zinc silicon nitride (space group P3m1), (11-20) surface plane, 4.6 Å film | DFT (LDA) | ionization energy 5.77 eV
ordered AlAs0.5P0.5 (space group P3m1), (11-20) surface plane, 9.8 Å film | HSE06@PBE | E_vac − E_CBM 3.61 eV
niobium diselenide (space group P63/mmc), two-dimensional crystal, 2 layers | PBE+D3(BJ) | average nearest-neighbour interatomic distance 2.596 angstrom | thickness d from the bottommost to the topmost atom 9.471 angstrom | mean layer spacing 6.097 angstrom
SnPbSi2Ge4 (space group I-4) | GFN1-xTB (tight binding) | volume per atom 26.1 A^3/atom
magnesium cadmium indium sulfide (MgCdIn4S8) (space group F-43m) | DFT (r2SCAN) | length of lattice vector a 10.86 angstrom | D_calc 4.418 g/cm^3 | average nearest-neighbour interatomic distance 2.541 angstrom | avg. distance from In to its 6 NNs 2.629 angstrom
titanium molybdenum nitride (TiMoN) (space group I41md) | DFT (PBEsol) | length of lattice vector a 4.186 angstrom | c lattice constant 8.079 angstrom | D_calc 7.405 g/cm^3 | average nearest-neighbour interatomic distance 2.036 angstrom | shortest interatomic distance 2.028 angstrom
K2ZnS2O6 (space group R-3m) | DFT (PBE) | computed bandgap 3.63 eV
Na4H3F (space group P4/mmm), (110) surface plane, 4.7 Å film | DFT (PBEsol) | ionization energy 4.20 eV
SnPt3S3Se3Te2 (space group Pm) | DFT (r2SCAN) (remark: doubtful: it includes the strain energy of another functional's geometry) | mixing energy relative to Pt4S3Se3Te2 and Sn4S3Se3Te2 in the Pm structure 11.74 meV atom⁻¹
SnPtTeSSe2, neutral Sn-on-Te antisite in a sheet, 36-atom cell, from the pure elements | DFT (PBE) (remark: doubtful: it includes the strain energy of another functional's geometry) | formation enthalpy 0.96 eV
Hf2CN (space group R-3m) | DFT (LDA) | formation enthalpy -1.73 eV atom⁻¹
Co-Ni-Cu compound Co2NiCu (space group Pmm2) | SevenNet-0 (machine-learned potential) | K0 186 GPa